Task: estimate the PBEsol result for Pb_In in hexagonal GaInO3 (P63/mmc) (Pb doping level: 16.7%) (remark: doubtful).
Answer: M_tot per cell 0.125 μB and largest local spin magnetic moment μ_spin 0.028 μB

Task: estimate the r²SCAN result for Ge_N (site 5 of 6) in BaN6 (P21/m) (sublattice concentration 1/48).
Answer: M_tot per cell 1 μB and largest local spin magnetic moment μ_spin 0.568 μB

Task: estimate the r2SCAN+rVV10 result for a neutral H interstitial in Rb4MnBr6 (R-3c) (44-atom cell).
Answer: M_tot per cell 19 μB and largest local spin magnetic moment μ_spin 4.636 μB

Q: What does PBEsol give for a neutral Sr interstitial in Sr2Zn2Sb2O (P63/mmc) (42-atom cell) (remark: doubtful)?
A: The M_tot per cell is 0.261 μB and the largest local spin magnetic moment μ_spin is 0.007 μB.

Q: What does mTASK give for a neutral Cr vacancy in NaLi2CrO4 (I-42m) (32-atom cell) (remark: doubtful: the moment doesn't fit the electron count, so bands are partly filled on this k-mesh)?
A: The M_tot per cell is 5.284 μB and the largest local spin magnetic moment μ_spin is 0.992 μB.

Q: What does HSE06 give for Gd_In in rocksalt InTe (sublattice concentration 1/16)?
A: The M_tot per cell is 9.76 μB and the largest local spin magnetic moment μ_spin is 7.220 μB.

Task: estimate the r²SCAN result for a neutral Ni vacancy in Pd3NiS4 (P42/m) (32-atom cell) (remark: doubtful).
Answer: M_tot per cell 0.370 μB and largest local spin magnetic moment μ_spin 0.043 μB

Q: What does SOGGA give for Si_N in Rb2TeN2 (C2/c) (sublattice concentration 1/12)?
A: The M_tot per cell is 1 μB and the largest local spin magnetic moment μ_spin is 0.176 μB.

Task: estimate the r²SCAN result for Ti_V in VAgCs2S4 (Fddd) (sublattice concentration 1/4) (remark: doubtful).
Answer: M_tot per cell 0.984 μB

Q: What does r²SCAN give for Ge_Al in Al2SrAs2 (R-3m) (sublattice concentration 1/14)?
A: The M_tot per cell is 1 μB and the largest local spin magnetic moment μ_spin is 0.135 μB.

Task: estimate the EV93 result for Ni_Cu in CrCuSr2O3S (P4/nmm) (Ni doping level: 25%) (remark: doubtful: the moment doesn't fit the electron count, so bands are partly filled on this k-mesh).
Answer: M_tot per cell 11.88 μB and largest local spin magnetic moment μ_spin 2.716 μB

Task: estimate the HLE16 result for neutral H_i in YLiB4H16 (P-42m) (cell size N_atoms = 44).
Answer: M_tot per cell 1 μB and largest local spin magnetic moment μ_spin 0.415 μB

Task: estimate the r²SCAN result for neutral V_H in Cs3H2Br (P-3m1) (cell size N_atoms = 24).
Answer: M_tot per cell 1 μB and largest local spin magnetic moment μ_spin 0.017 μB

Q: What does r2SCAN+D4 give for Ag_Zn in ZnNaRbS2 (C2/c) (sublattice concentration 1/6)?
A: The M_tot per cell is 1 μB and the largest local spin magnetic moment μ_spin is 0.210 μB.

Q: What does PBEsol give for neutral V_In (next to 1 In, 2 S and 1 Se) in a sheet of In2SeS (cell size N_atoms = 32) (remark: doubtful: the moment doesn't fit the electron count, so bands are partly filled on this k-mesh)?
A: The M_tot per cell is 0.507 μB and the largest local spin magnetic moment μ_spin is 0.074 μB.

Q: What does PBEsol give for a neutral Mn vacancy in Nb2Mn3Ge (R-3m) (24-atom cell) (remark: doubtful)?
A: The M_tot per cell is 8.642 μB.